Computed values

sapphire (Al2O3), zinc–fluorine defect pair (Zn_Al–F_O), charge +1, spin 1/2, about C1 symmetry, nucleus: O with 3 Al at 1.91 to 2.00 Å, with the most spin
functional: DD-PBE0 on HSE06 geometries
¹⁷O A_iso: -56.1 MHz
anisotropic ¹⁷O hyperfine coupling constant b (A∥ = a + 2b): -119 MHz
¹⁷O CQ: -13.0 MHz
net spin within the atom's Voronoi cell: 0.762 electrons

ferroelectric orthorhombic HfO2, fluorine–aluminum defect pair (F_O–Al_Hf), charge +1, spin 1/2, on the O site with 3 Hf at a mean 2.10 Å, about C1 symmetry, nucleus: O with 1 Al at 1.98 Å, 2 Hf at 2.08 to 2.25 Å and 1 O at 2.26 Å, 2.26 Å from the atom with the most spin
functional: r2SCAN on HSE06 geometries
remark: a lower, rearranged state exists; the electron may be partly the host's own; in a test radical the isotropic part was over 25% off the all-electron value
¹⁷O A_iso: -67.5 MHz
anisotropic ¹⁷O hyperfine coupling constant b (A∥ = a + 2b): -49.3 MHz

HfZrO4 in Pc, Y on Zr's site next to interstitial H, polar orthorhombic phase, Hf and Zr in alternate (001) planes, charge +1, spin 1/2, about C1 symmetry, nucleus: O with 2 Hf at 2.06 to 2.33 Å, 1 Zr at 2.20 Å and 1 O at 2.34 Å, 2.34 Å from the atom with the most spin
functional: DFT-HSE06
remark: a lower, rearranged state exists
¹⁷O A_iso: -43.6 MHz
anisotropic ¹⁷O hyperfine coupling constant b (A∥ = a + 2b): -53.8 MHz
¹⁷O CQ: -5.24 MHz
quadrupole asymmetry parameter: 0.35
net spin within the atom's Voronoi cell: 0.331 electrons
s-projected spin magnetization within the atom's PAW sphere: 0.008 electrons

monoclinic ZrO2 in P21/c, Hf on Zr's site next to Ta on Zr's site, charge 0, spin 1/2, about C1 symmetry, nucleus: O with 1 Ta at 2.04 Å and 2 Zr at 2.05 to 2.18 Å, 2.04 Å from the atom with the most spin
functional: PBEsol on HSE06 geometries
¹⁷O A_iso: 3.56 MHz
anisotropic ¹⁷O hyperfine coupling constant b (A∥ = a + 2b): -1.76 MHz
¹⁷O CQ: -1.22 MHz
net spin within the atom's Voronoi cell: 0.025 electrons

cubic Y2O3 in Ia-3, Ca on Y's site, charge 0, spin 1/2, on the Y site with 6 O at a mean 2.28 Å, about C1 symmetry, nucleus: O with 4 Y at 2.22 to 2.37 Å, 2.99 Å from the atom with the most spin
functional: PBEsol on HSE06 geometries
remark: a lower, rearranged state exists
¹⁷O A_iso: -4.46 MHz
anisotropic ¹⁷O hyperfine coupling constant b (A∥ = a + 2b): -9.99 MHz
¹⁷O CQ: 1.11 MHz
net spin within the atom's Voronoi cell: 0.065 electrons

β-Ga2O3, iron–aluminum defect pair (Fe_Ga–Al_Ga), charge +1, spin 2, on the Ga site with 6 O at a mean 2.00 Å and the Ga site with 6 O at a mean 2.00 Å, about C1 symmetry, nucleus: O with 1 Fe at 1.86 Å, 1 Ga at 1.90 Å and 1 Al at 1.99 Å, 1.86 Å from the atom with the most spin
functional: DD-PBE0 on HSE06 geometries
remark: the ground state is unsure
¹⁷O A_iso: -7.69 MHz
anisotropic ¹⁷O hyperfine coupling constant b (A∥ = a + 2b): 3.50 MHz
net spin within the atom's Voronoi cell: 0.039 electrons

quartz-type GeO2, substitutional hafnium impurity at the germanium site, charge +1, spin 1/2, about C1 symmetry, nucleus: O with 1 Ge at 1.85 Å and 1 Hf at 2.11 Å, with the most spin
functional: DD-PBE0 on HSE06 geometries
¹⁷O A_iso: -55.5 MHz
anisotropic ¹⁷O hyperfine coupling constant b (A∥ = a + 2b): -134 MHz
¹⁷O CQ: -14.7 MHz
net spin within the atom's Voronoi cell: 0.917 electrons

cubic BN, silicon–oxygen defect pair (Si_B–O_N), charge +1, spin 1/2, about Cs symmetry, nucleus: O with 2 B at 1.51 Å and 1 Si at 1.66 Å, part of the defect, 2.09 Å from the atom with the most spin
functional: PBEsol on HSE06 geometries
remark: this charge is never the stable one
¹⁷O A_iso: -248 MHz
anisotropic ¹⁷O hyperfine coupling constant b (A∥ = a + 2b): -14.5 MHz
¹⁷O CQ: 5.49 MHz
net spin within the atom's Voronoi cell: 0.111 electrons